Calculated properties

formula  space group  system  method  remark  result
Ca1 Ir1 Sn3(1 0 0)  #107  9.5 Å thick film  r2SCAN+SOC  -  electronic density of states near the Fermi level (within about 0.2 eV) 0.456 states/eV per atom
Pd7 V1(1 0 0)  #139  5.8 Å thick film  r2SCAN+rVV10  -  electronic density of states near the Fermi level (within about 0.2 eV) 1.008 states/eV per atom; spin polarisation of the electronic states near the Fermi level 31.87 %; largest on-site spin moment 1.941 Bohr magnetons
Fe2Sb3  R-3c  (10-11) surface, 5.2 Å film  DFT-PBEsol  -  electronic density of states near the Fermi level (within about 0.2 eV) 0.928 states/eV per atom; spin polarisation of the electronic states near the Fermi level -42.00 %; largest on-site spin moment 2.271 Bohr magnetons
RuIr5  P4/mmm  (110) surface, 3.8 Å film  DFT-HSE06  -  electronic density of states near the Fermi level (within about 0.2 eV) 1.406 states/eV per atom
Ba2 La1 O3(0 1 0)  #71  10.6 Å thick film  DFT-r2SCAN  -  electronic density of states near the Fermi level (within about 0.2 eV) 0.385 states/eV per atom
Cr1 Fe3 Sb4(10-10)  #164  6.8 Å thick film  TM  -  electronic density of states near the Fermi level (within about 0.2 eV) 0.961 states/eV per atom; spin polarisation of the electronic states near the Fermi level -25.66 %; largest on-site spin moment 3.059 Bohr magnetons
Ca3 Ga3 Ge1 Pd2(10-10)  #189  12.6 Å thick film  HSE12  -  electronic density of states near the Fermi level (within about 0.2 eV) 0.309 states/eV per atom
Al1 Ce1 Cu1  #189  -  DFT-HSE06  -  electronic density of states near the Fermi level (within about 0.2 eV) 0.452 states/eV per atom; spin polarisation of the electronic states near the Fermi level 5.52 %; largest on-site spin moment 0.997 Bohr magnetons
Ti2C  -  (100) film, about 10 Å thick  DFT-PBEsol  -  electronic density of states near the Fermi level (within about 0.2 eV) 0.912 states/eV per atom
In3 Ir2 Mg3 Pd1  -  (10-10) film, thickness ≈ 13 Å, indices referred to the ordered cell, Hg substituted for the outermost In  DFT-HSE06  -  electronic density of states near the Fermi level (within about 0.2 eV) 0.357 states/eV per atom
Ca4S3  R-3m  (10-11) surface, 10.2 Å film  DFT-r2SCAN  -  electronic density of states near the Fermi level (within about 0.2 eV) 0.313 states/eV per atom
Ba1 Ga2 Ge2  #164  -  DFT-r2SCAN  -  electronic density of states near the Fermi level (within about 0.2 eV) 0.175 states/eV per atom
NiCuAl2  R3m  (11-20) surface, 8.2 Å film  r2SCAN+rVV10  -  electronic density of states near the Fermi level (within about 0.2 eV) 0.515 states/eV per atom
La1 Ru1 Si2(0 1 0)  #11  4.1 Å thick film  vdW-DF2  doubtful  electronic density of states near the Fermi level (within about 0.2 eV) 0.634 states/eV per atom
Pd5 Se1(1 0 0)  #12  15.4 Å thick film  DFT-PBEsol  -  electronic density of states near the Fermi level (within about 0.2 eV) 0.845 states/eV per atom
Co3 V1 Zr2(10-10)  #194  8.7 Å thick film  DFT-r2SCAN  -  electronic density of states near the Fermi level (within about 0.2 eV) 1.156 states/eV per atom
CoPdNi2  P4/mmm  (110) surface, 5.4 Å film  vdW-DF2  -  electronic density of states near the Fermi level (within about 0.2 eV) 1.486 states/eV per atom; spin polarisation of the electronic states near the Fermi level -73.92 %; largest on-site spin moment 1.860 Bohr magnetons
NiAgCu2  R-3m  (11-20) surface, 5.2 Å film  DFT-HSE06  -  electronic density of states near the Fermi level (within about 0.2 eV) 0.282 states/eV per atom; spin polarisation of the electronic states near the Fermi level -6.41 %; largest on-site spin moment 1.008 Bohr magnetons
Al1 N2 Ti1(11-20)  #166  8.7 Å thick film  TM  -  electronic density of states near the Fermi level (within about 0.2 eV) 0.442 states/eV per atom
Co1 La4 Te2(1 0 0)  #139  7.3 Å thick film  r2SCAN+rVV10  -  electronic density of states near the Fermi level (within about 0.2 eV) 0.935 states/eV per atom
C1 Sc5(11-20)  #166  9.8 Å thick film  GAM  -  electronic density of states near the Fermi level (within about 0.2 eV) 1.378 states/eV per atom
Cu2 Te3 Ti1  #11  sheet, number of layers: 1  rVV10  -  electronic density of states near the Fermi level (within about 0.2 eV) 0.275 states/eV per atom
Ag5 Ba1 Ga2(0 1 0)  #71  11.3 Å thick film  DFT-r2SCAN  doubtful  electronic density of states near the Fermi level (within about 0.2 eV) 0.517 states/eV per atom
Y5Bi4Se  I4/m  (100) surface, 14.5 Å film  r2SCAN+D3(BJ)-ATM+SOC  -  electronic density of states near the Fermi level (within about 0.2 eV) 0.254 states/eV per atom